DFT results

Within transition-state theory with Eckart tunneling on PW6B95-D3(BJ)//ωB97X-D3(BJ), the gas-phase ligand exchange SiF4 + TiCl4 → SiClF3 + TiCl3F (remark: not checked against measurements) is found to have a log10 of the high-pressure-limit rate constant (cm³ molecule⁻¹ s⁻¹) at 100 °C of -26.6, a log10 of the high-pressure-limit rate constant (cm³ molecule⁻¹ s⁻¹) at 200 °C of -23.9, a log10 of the high-pressure-limit rate constant (cm³ molecule⁻¹ s⁻¹) at 300 °C of -22.1 and a log10 of the high-pressure-limit rate constant (cm³ molecule⁻¹ s⁻¹) at 400 °C of -20.9. Within PBEsol on r²SCAN geometries, Cd on Mo's site in MoC [P-6m2] (rich limits set by the pure elements or spontaneous vacancies, ignoring other compounds) (remark: not checked against measurements) is found to have a defect formation energy of dissolved Cd, Mo-rich chemical potentials, bulk Cd reference of 5.39 eV and a defect formation energy of dissolved Cd, C-rich chemical potentials, bulk Cd reference of 4.94 eV. A substitutional arsenic impurity at the germanium site in triclinic Ge₄SeS₃ [P1̄, triclinic] (an ordered alloy, on the 2i site with 2 S + 1 Se neighbours at a mean 2.47 Å) was studied in HSE06, where its shortest As–S bond length, q = +1 equals 2.28 Å, its As dopant offset from the lattice site at q = +1 equals 0.20 Å, its shortest As–S bond length, q = -1 equals 2.31 Å and its As dopant offset from the lattice site at q = -1 equals 0.82 Å. A substitutional nitrogen impurity at the oxygen site paired with a substitutional strontium impurity at the hafnium site in monoclinic HfO₂ [P2₁/c, monoclinic] (charge +3, on the O site with 3 Hf at 2.04 to 2.14 Å) was studied in r2SCAN (remark: such values missed their lab check), where its O 1s binding energy shift relative to defect-free bulk in the initial-state approximation (single atom 5.5 Å from the defect centre) equals 1.07 eV. Within r²SCAN molecular dynamics, the recoil ejection of MoBr from the surface of initially clean Mo(110) surface with Br at a coverage of 4.8 × 10¹⁴ cm⁻² (kick along the outward normal to the group MoBr as a whole with ligands that it shared with its neighbours, which has 10 Mo-Mo and 2 Br-Mo bonds to the surface and whose Mo lies 2.13 Å below the highest atom, 0.84 nm² cell at 0 K, one trajectory after a recoil of 9.63 eV) is found to have a pull-back force on MoBr at 171.67 fs of 1.55 eV/Å, a pull-back force on MoBr at 231.67 fs of 0.90 eV/Å and a pull-back force on MoBr at 327.67 fs of 0.24 eV/Å. Within r²SCAN-D4/SMD//B3LYP-D4, Si-N bond breaking in silicon nitride (modeled by the cluster Si(NH₂)(OH)₂-NH₂) by an aqueous etchant of HF plus HCl (3 further explicit waters, etchant at 1 mol/L, its parts already together, associative path) (remark: this method missed its lab check) is found to have an Int3 adduct free energy vs. free reactants (25 °C) of -114.2 kJ mol⁻¹, a ΔG(TS4) vs. separated reactants (Si–N cleavage, 25 °C) of -74.5 kJ mol⁻¹ and a G_rel of the product complex (25 °C, reference: infinitely separated reactants) of -152.0 kJ mol⁻¹. An unsupported (101̄0) film with a thickness of 0.79 nm, made of hexagonal NbSi₂ [P6₂22, hexagonal] (11 atomic layers, both faces Si-terminated and cut 0.66 Å above the next Si layer, 300 K, current along [1-210]) was studied in PBEsol on rescaled r²SCAN geometries (remark: not checked against measurements), where its ballistic conductance per width G/W at -0.2 eV relative to the Fermi level equals 3.92 G₀/nm, its ballistic conductance per width G/W at -0.1 eV relative to the Fermi level equals 2.60 G₀/nm, its ballistic conductance per width G/W at +0.1 eV relative to the Fermi level equals 2.25 G₀/nm and its ballistic conductance per width G/W at +0.2 eV relative to the Fermi level equals 2.35 G₀/nm. An O atom (bonded to 2 Ga and 1 Zn; 2.97 Å from the defect) at an O vacancy holding one H (charge -1; as H on metal; the missing O was bonded to 2 Ga and 1 Zn; nearest metals Zn at 1.7 Å, Ga at 1.9 Å, Zn at 2.5 Å, Zn at 3.0 Å and Ga at 3.1 Å) in Ga-Zn-O in the amorphous phase (Ga:Zn at. ratio 1:1) was studied in LAK on r²SCAN geometries (remark: such values missed their lab check; a learned potential made the glass; metals trap two of the electrons; includes a lasting rearrangement of the glass), where its oxygen-17 quadrupolar coupling C_Q equals 4.41 MHz. Within r2SCAN, hexagonal ZnO [P6₃mc, hexagonal] (wurtzite structure, in compression along [0001], other stresses relaxed) is found to have a small-strain Young's modulus of 146 GPa. Within r2SCAN, cation-codoped polar orthorhombic HfO₂ containing Mg (3.12% of cation sites) and W (3.12% of cation sites) (stress-free, one quasi-random Hf30MgWO64 cell, uniform polarization reversal with oxygen crossing the cation planes, through Pbcm) (remark: the same calculation in r2SCAN+rVV10 missed its lab check; real films switch at far lower fields) is found to have an intrinsic coercive field from max. dE/dP along the path, forward switching of 19.0 MV/cm and an intrinsic coercive field from the maximum slope of the switching path, backward of 19.1 MV/cm. Within r2SCAN, an In atom (with a share of the trapped electrons; neighbours O at 2.16, 2.17, 2.18 and 2.26 Å; nearest metal In at 2.92 Å; 2.58 Å from the defect) at interstitial H (charge -1; as a hydroxyl; nearest metals In at 2.6 Å, In at 2.7 Å, In at 2.7 Å, In at 2.7 Å and In at 2.9 Å) in amorphous In2O3 (remark: such values missed their lab check, which had only other elements; a learned potential made the glass; it may ionize in a larger cell; metals trap two of the electrons, and in HSE06 such forms are almost never as stable as charge +1; the sign means little, as η is near 1) is found to have a ¹¹⁵In nuclear quadrupole coupling constant (C_Q) of -171 MHz and an asymmetry parameter η of the electric field gradient tensor of 0.92. An In atom (bonded to 5 O and 1 H; to 6 O without the defect; 1.94 Å from the defect) at an O vacancy holding one H (charge +1; as H on metal; the missing O was bonded to 3 In; nearest metals In at 1.9 Å, In at 2.1 Å, In at 2.3 Å, In at 3.1 Å and Ga at 3.3 Å) in non-crystalline In–Ga–Zn oxide with [In]:[Ga]:[Zn] = 2:1:1 was studied in LAK on r²SCAN geometries (remark: such values missed their lab check, which had only other elements; a learned potential made the glass), where its ¹¹⁵In nuclear quadrupole coupling constant (C_Q) equals -68 MHz.